Calculated properties

We ran r²SCAN+rVV10 on P6/mmm YSi2(10-11) on P42/mbc SeO2(100) (remark: this method failed a lab check: work of separation) and found that its work of separation is 0.659 J/m².
When R32 Ni3S2(10-11) on P63/mmc Ru(0001), fit 3 is calculated with r²SCAN+rVV10, the work of separation is 2.82 J/m², the shortest distance across is 2.28 Å and the contact potential is -0.334 eV.
When orthorhombic Cu2SnTe3(010)/hexagonal NbSe2(0001) is calculated with r²SCAN+rVV10, the work of separation is 0.337 J/m², the shortest distance across is 2.53 Å and the contact potential is -1.26 eV.
When hexagonal AcBr3(10-10)/rhombohedral MgB9N(0001) is calculated with r²SCAN+rVV10, the work of separation is 0.482 J/m², the shortest distance across is 2.53 Å and the interface dipole is -0.0486 eV.
When rhombohedral NaInSe2(10-14)/tetragonal CuInSe2(110) is calculated with r²SCAN+rVV10, the work of separation is 0.495 J/m², the shortest distance across is 2.47 Å and the interface dipole is -0.941 eV.
We ran r²SCAN+rVV10 on tetragonal SrMoO4(101)/orthorhombic SrCaSn(101) and found that its work of separation is 1.21 J/m², its shortest distance across is 2.43 Å and its interface dipole is -1.53 eV.
We ran r²SCAN+rVV10 on R-3m CdCN2(11-20) on F-43m GaAs(110) and found that its work of separation is 0.988 J/m², its shortest distance across is 2.02 Å and its interface dipole is -0.918 eV.
We ran r²SCAN+rVV10 on cubic Ca3SnO(100)/cubic PbTe(100), lattice match 2 and found that its work of separation is 0.854 J/m², its shortest distance across is 2.62 Å and its interface dipole is -1.29 eV.